AlN, strontium dopant on an aluminum site (SrAl), charge +1, spin 1, about Cs symmetry, nucleus: Al with 4 N at 1.87 to 1.90 Å, 4.5 Å from the atom with the most spin, mean of 2 alike; DD-PBE0 on HSE06 geometries (remark: the isotropic part lacks core polarization); isotropic ²⁷Al HFCC 2.68 MHz; ²⁷Al dipolar hyperfine coupling b (A∥ = a_iso + 2b) 0.89 MHz
θ-Al2O3 in C2/m, Mg on Al's site next to Si on Al's site, charge +1, spin 1/2, on the Al site with 4 O at a mean 1.77 Å and the Al site with 6 O at a mean 1.93 Å, about C1 symmetry, nucleus: Al with 4 O at 1.73 to 1.83 Å, 1.83 Å from the atom with the most spin; r2SCAN on HSE06 geometries (remark: HSE06, which gave the structure, may spread the hole too far; the isotropic part lacks core polarization); isotropic ²⁷Al HFCC -19.8 MHz; ²⁷Al dipolar hyperfine coupling b (A∥ = a_iso + 2b) 0.69 MHz
cubic diamond (C), aluminum-magnesium pair (AlC–MgC), charge +1, spin 1, about C3v symmetry, nucleus: Al with 9 C at 1.78 to 2.11 Å and 1 Mg at 2.12 Å, part of the defect, 3.63 Å from the atom with the most spin; HSE (remark: the isotropic part lacks core polarization); isotropic ²⁷Al HFCC -4.94 MHz; ²⁷Al dipolar hyperfine coupling b (A∥ = a_iso + 2b) 0.03 MHz